{"compound": "intact Zn–O bond near the amorphous HfO2/amorphous InGa3Zn2O8 interface", "system": "0.3 Å into the amorphous HfO2 from interface 1, total charge 0, reaction: Zn-O + H2O → Zn-OH + H-O", "method": "HISS", "remark": "one path at one site in one model; an end point may not be fully relaxed; not checked against measurements", "energy of the initial state with respect to the neutral site plus free H2O [eV]": -0.09, "ΔE_TS vs. neutral site + H2O(g) [eV]": 1.11}
{"compound": "near-interfacial V_O in model 2 of an amorphous SiO2/InGaZnO4 bilayer, both layers amorphous", "system": "1.8 Å into the amorphous SiO2 from interface 1, total charge 0, reaction: Si-Si + H2O → Si-OH + H-Si", "method": "r2SCAN", "remark": "one path at one site in one model; the bonds that change differ from those named; may include a change elsewhere in the stack; not checked against measurements", "energy of the initial state with respect to the neutral site plus free H2O [eV]": -0.50, "energy change from the isolated neutral site and gaseous H2O to the final state [eV]": -2.77}
{"compound": "an O vacancy near the interface of Si4O5N2 on Si(001)", "system": "1.9 Å into the amorphous Si4O5N2 from interface 1, total charge 0, reaction: among the atoms of Si-Si + H2O, a step that breaks Si-Si and O-H and forms Si-H and Si-H", "method": "HISS", "remark": "one path at one site in one model; not checked against measurements", "energy of the initial state with respect to the neutral site plus free H2O [eV]": 0.72, "energy change from the isolated neutral site and gaseous H2O to the final state [eV]": 0.98}
{"compound": "intact In–O bond near the amorphous HfO2/amorphous InGaZn4O7 interface", "system": "0.7 Å into the amorphous InGaZn4O7 from interface 2, total charge 0, reaction: among the atoms of In-O + H2O, a step that breaks Zn-O, O-Hf, Hf-O, Hf-O and O-H and forms In-O, Zn-O, Hf-O and O-H", "method": "HISS", "remark": "one path at one site in one model; not checked against measurements", "energy of the initial state with respect to the neutral site plus free H2O [eV]": -0.38, "energy change from the isolated neutral site and gaseous H2O to the final state [eV]": -0.19}
{"compound": "regular Si-O bond near the interface of SiO2 on Si0.75Ge0.25(001) strained to Si", "system": "0.6 Å into the Si0.75Ge0.25 from interface 1, total charge 0, reaction: Si-O + H2O → Si-OH + H-O", "method": "HISS", "remark": "one path at one site in one model; not checked against measurements", "energy of the initial state with respect to the neutral site plus free H2O [eV]": 0.13, "ΔE_TS vs. neutral site + H2O(g) [eV]": 1.84}
{"compound": "a regular Si-Si bond near the interface of SiO2 on Si(001) (model 3)", "system": "1.6 Å into the Si from interface 1, total charge 0, reaction: Si-Si + H2O → Si-OH + H-Si", "method": "r2SCAN+rVV10", "remark": "one path at one site in one model; may include a change elsewhere in the stack; not checked against measurements", "energy of the initial state with respect to the neutral site plus free H2O [eV]": -0.26, "ΔE_TS vs. neutral site + H2O(g) [eV]": 2.69, "energy change from the isolated neutral site and gaseous H2O to the final state [eV]": -0.52}
{"compound": "an O vacancy near the interface of GeO2 on Ge(001)", "system": "0.6 Å into the amorphous GeO2 from interface 1, total charge 0, reaction: Ge-Ge + H2O → Ge-OH + H-Ge", "method": "r2SCAN", "remark": "one path at one site in one model; an end point may not be fully relaxed; may include a change elsewhere in the stack; the path dips below its start; not checked against measurements", "energy of the initial state with respect to the neutral site plus free H2O [eV]": -0.06}
{"compound": "a regular Si-O bond near the interface of nitrided SiO2 on 4H-SiC(11-20)", "system": "0.7 Å into the amorphous SiO2 from interface 1, total charge 0, reaction: Si-O + H2O → Si-OH + H-O", "method": "HISS", "remark": "one path at one site in one model; may include a change elsewhere in the stack; not checked against measurements", "energy of the initial state with respect to the neutral site plus free H2O [eV]": 0.82, "ΔE_TS vs. neutral site + H2O(g) [eV]": 2.30, "energy change from the isolated neutral site and gaseous H2O to the final state [eV]": 1.96}
{"compound": "a regular Si-O bond near the interface of monoclinic HfO2(001) on amorphous SiO2", "system": "0.6 Å into the amorphous SiO2 from interface 1, total charge 0, reaction: Si-O + H2O → Si-OH + H-O", "method": "r2SCAN+rVV10", "remark": "one path at one site in one model; the bonds that change differ from those named; not checked against measurements", "energy of the initial state with respect to the neutral site plus free H2O [eV]": -0.58, "ΔE_TS vs. neutral site + H2O(g) [eV]": 0.82, "energy change from the isolated neutral site and gaseous H2O to the final state [eV]": -0.55}